First-principles data

grain boundary diffusion of C along the Σ5 (210)[001] symmetric tilt grain boundary in fcc Au | PBEsol (remark: the same calculation in r2SCAN missed its lab check) | segregation energy from its most stable site in bulk Au (negative if bound) -0.84 eV